- V₅W₄Zn [P4/mmm]: DFT-r2SCAN states at Fermi level with spin-orbit coupling 0.71 per eV per atom, cohesive energy with spin-orbit coupling 5.55 eV/atom
- Zr2Co3Ni [R-3m]: DFT-r2SCAN field gradient Vzz (Zr) -1.68 ×10²¹ V/m², field gradient's asymmetry (Zr) 0.00, quadrupole coupling size (Zr) 7.14 MHz, highest NQR line (Zr) 2.14 MHz, field gradient Vzz (Co) 1.87 ×10²¹ V/m², field gradient's asymmetry (Co) 0.77
- Cs4P2Se9 [C2/c]: r2SCAN+rVV10 electron mass (along b) 1.3 m_e, electron mass (at 11° from [10−1]) 2.5 m_e, electron mass (at 25° from [101]) 4.6 m_e
- Ni₇O₂₄P₆ [P-1]: r2SCAN+U magnetisation 0.30 T, spin polarisation at Fermi level 100 %
- SbSe₃Sn₄ [I4/mmm]: r2SCAN+rVV10 (remark: metallic, and in good metals electrons carry most of the heat) bulk over shear modulus 2.27, longitudinal sound speed 3.72 km/s, transverse sound speed 1.96 km/s, mean sound speed 2.19 km/s, Debye temperature 217 K, minimum lattice thermal conductivity 0.47 W/(m K)
- Mn₂Np [Fd-3m]: DFT-r2SCAN electrons per atom (filled shells, Np 6d) 3.0, band centre from the Fermi level (filled shells, Np 6d) -2.21 eV, electrons per atom (filled shells, Np 5f) 4.2, band centre from the Fermi level (filled shells, Np 5f) -0.77 eV, electrons per atom (filled shells, Mn 3d) 5.7, band centre from the Fermi level (filled shells, Mn 3d) -2.29 eV
- In₂PdSc₆ [P-62m]: DFT-r2SCAN field gradient Vzz (Pd) 17.1 ×10²¹ V/m², field gradient's asymmetry (Pd) 0.00, quadrupole coupling size (Pd) 273 MHz, highest NQR line (Pd) 82.0 MHz, field gradient Vzz (In) 18.7 ×10²¹ V/m², field gradient's asymmetry (In) 0.00
- Co₃MgNiO₈ [R-3m]: DFT-HSE06 calculated band gap 2.05 eV
- C₅H₁₆N₂O₁₁S₂U [P-1]: r2SCAN+rVV10 nearest neighbours (H–O) 0.98 Å, nearest neighbours (N–H) 1.03 Å, nearest neighbours (H–C) 1.08 Å, nearest neighbours (O–S) 1.46 Å, nearest neighbours (U–O) 1.78 Å
- C4H10Cl3N2O2U [P-1]: r2SCAN+rVV10 electrons per atom (filled shells, Cl 3p) 5.5, band centre from the valence band top (filled shells, Cl 3p) -4.58 eV
- Hf₄NO [I4₁md]: DFT-r2SCAN interband ε2 (0.5 eV) 37, interband ε2 (0.75 eV) 26, interband ε2 (1 eV) 21, interband ε2 (1.25 eV) 20, interband ε2 (1.5 eV) 16, interband ε2 (2 eV) 12
- LiAl2(OH)6Br [P63/mcm]: r2SCAN+rVV10 electrons per atom (filled shells, Br 4p) 5.6, band centre from the valence band top (filled shells, Br 4p) -0.25 eV